Within r2SCAN, Ge2Si3C7 (space group Amm2) (at 3 GPa) is found to have a computed E_gap of 0.0 eV. Within HSE06, CeIrAl4Ga2 (space group P4/mmm) (at 3 GPa) is found to have a computed E_gap of 0.0 eV. In3AuSb4 (space group P4/mmm) was studied in r2SCAN, where its computed E_gap equals 0.0 eV. Within vdW-DF-cx, AlN (space group F-43m) is found to have a computed E_gap of 3.3 eV. As measured, it has a band gap of 5.34 eV (zinc blende, indirect). Within OFR2, ScPt5As (space group P4/mmm) (on the lattice of YPt5As) is found to have a computed E_gap of 0.0 eV. Within PBEsol+D3, AgBr4 (space group C2/m) is found to have a computed E_gap of 0.0 eV. Within HSEsol, MgCd3Ga5 (space group Fmm2) is found to have a computed E_gap of 0.0 eV. Mo2SnS6 (space group P-3m1) was studied in rev-vdW-DF2, where its computed E_gap equals 0.0 eV. Within HSEsol, TiSOCl6 (space group P-1) (-1% biaxial strain in the (001) plane) is found to have a computed E_gap of 3.6 eV. Co6NiTa2Si2 (space group P3m1) was studied in PBEsol, where its computed E_gap equals 0.0 eV. Within HSE06, Y2CoAuO6 (space group R-3) (remark: doubtful) is found to have a computed E_gap of 1.7 eV. ordered Ge0.5Si0.5O2 (space group Cmmm) was studied in LDA, where its computed E_gap equals 3.5 eV. LaMnRuP2 (space group F222) was studied in PBEsol, where its computed E_gap equals 0.0 eV. Cd3Be2S5 (space group Imm2) (on the lattice of Cd3Be2Se5) was studied in DD-r2SCANH, where its computed E_gap equals 2.8 eV. Within SCAN0, tetragonal CaTiO3 (space group I4/mcm) is found to have a computed E_gap of 4.9 eV. Measurements on CaTiO3 (Pnma) find a band gap of 3.5 eV (powder). C6H2Cl2O4 (space group P21/c) (-1% biaxial strain in the (001) plane) was studied in DD-r2SCANH, where its computed E_gap equals 3.3 eV.